Ag5Sn [P-62m], +1% biaxial strain in the (0001) plane by r2SCAN+D3(BJ) (remark: doubtful) -> energy relative to the unstrained cell 2.001 meV/atom
RbNaMg₂P₂ [P4mm] by DFT-PBEsol -> bulk modulus 26 GPa
Rb₂LaBiS₄ [P2/m] by DFT-PBEsol -> formation energy -1.37 eV per atom
TiP [Fm3̄m], lattice fixed to that of AlP by DFT-HSE06 -> density of states within about 0.2 eV of the Fermi level 0.531 states/eV per atom, mean Fermi velocity 6.473 10⁵ m/s